Simulation summary

Crystal	Space group	System	experiment	Method	Remark	Result
Zr3Ge	Pm-3m	on the lattice of Ti3Ge	unstrained Zr3Ge (tP32 (Ti3P), P42/n): band gap = 0 eV (a metal, no gap)	mBEEF	-	theoretical bandgap 0.00 eV
RbKP2F8	C2	-	-	DFT (r2SCAN)	without LO-TO splitting	ω_max(Γ) 787 1/cm
ordered Hf0.5Zr0.5O2	Pc	-	-	DFT (r2SCAN)	-	highest Γ-point phonon frequency of the simulation cell 733.6 1/cm; formation energy referenced to the Pca21 phases of HfO2 and ZrO2 0.166 meV/atom
MgNbI4	R-3m	-	-	r2SCAN+D3(BJ)	doubtful: a missing or small moment may come from starting with too little spin, or none	theoretical bandgap 0.00 eV